MgHg2Te3 in Cc was studied in r2SCAN, where its highest principal lattice thermal conductivity (LTC) at 300 K from an r2SCAN phonon BTE calculation equals 0.60 W/mK.
Ni5Zn2Ge in I4/mmm was studied in r2SCAN, where its crystal density equals 9.11 g cm⁻³, its E_hull (compound itself excluded from the hull) equals 35 meV atom⁻¹, its atomization energy per atom equals 3.97 eV/atom and its total density of states (TDOS) at E_F equals 0.53 per eV per atom.
LaFeRhSi2 in I-4m2 was studied in r2SCAN, where its shear modulus of elasticity equals 68 GPa and its Young's modulus E equals 170 GPa.
Within Boltzmann equation in the hybrid HSE06, ScMo2O6 in P21 (remark: without scattering by spins) is found to have a HSE06 anisotropy ratio (max/min) of the lattice thermal conductivity at 300 K of 1.23, a smallest principal value of the lattice thermal conductivity tensor at 300 K (HSE06) of 8.69 W/mK and an average κ_L at 300 K (HSE06, BTE) of 9.61 W/mK.
Within r2SCAN, cubic zinc indium sulfide in Fd-3m is found to have an E_form of -0.83 eV/atom.
Within r2SCAN, In2Ga4O9 (10-10) in P-3c1 is found to have a surface energy per unit area of 1.33 J/m2.
Pd5CdSb in P4/mmm was studied in r2SCAN, where its average volume per atom equals 17.3 Å³/atom.
Within r2SCAN, Ca2HfO4 (010) in Pbam is found to have a surface energy per unit area of 1.33 J/m2.
BeHgSi2As4 in I-4 was studied in ensemble Monte Carlo (on r²SCAN's valleys corrected by HSE06), where its electron v_d,max equals 0.659 10⁷ cm/s, its electric field to reach 90% of the maximum electron drift velocity equals 41 kV/cm, its MC-simulated electron mobility μ_n along the applied field equals 350 cm²/(V s), its average carrier energy for electrons under a 100 kV/cm applied field equals 0.174 eV, its transient electron drift velocity averaged over the initial 50 nm at 100 kV/cm equals 0.74 10⁷ cm/s and its electron drift velocity at 100 kV/cm equals 0.63 10⁷ cm/s.
Within r²SCAN+rVV10 with independent particles and HSE06's gap, Cu2MgGeSe4 in I-42m is found to have a difference in optical absorption threshold between polarizations of 0.09 eV, an electronic contribution to the relative permittivity at the independent-particle level of 8.10, a maximum theoretical power conversion efficiency (PCE) of a solar absorber layer 500 nm thick of 31.7 % and an optical absorption coefficient α at 589 nm of 10.56 per μm.
Within r²SCAN, for the best-conducting or the mean polarisation, Fe2CoSn3 in Cmmm (remark: above a zero of ε1 at 3.47 eV that is too damped to count) is found to have a lowest plasmon resonance energy (max-conductivity or avg. polarization) of 15.58 eV.
Within r²SCAN+rVV10, LiCa3Te4 (210) in Pm-3m is found to have a surface energy per unit area of 0.49 J/m2.
Within r2SCAN, the (011) surface of SrSeO4 in P21/c is found to have a surface energy per unit area of 0.37 J/m2.
Within G0W0@r²SCAN (with r²SCAN's spin-orbit coupling added), Ca2HgSe3 in Cc is found to have a calculated lowest direct energy gap at the G0W0 level including spin–orbit interaction of 2.94 eV and a calculated minimum direct gap minus fundamental gap from G0W0 with spin-orbit coupling of 0.04 eV.
ZrMn4Al8 in I4/mmm was studied in r2SCAN, where its site magnetic moment (max.) equals 2.66 μ_B, its magnetization equals 0.58 T, its abs((N_↑ − N_↓)/(N_↑ + N_↓)) at E_F equals 42 % and its E(lowest non-FM order) − E(FM) equals 10 meV per magnetic atom.
Within MPB, on r²SCAN+rVV10 with the gap of G0W0@r²SCAN, KInTe2 in I4/mcm (gap: G0W0) is found to have a lower wavelength bound of a waveguide's anomalous-dispersion regime of 779 nm.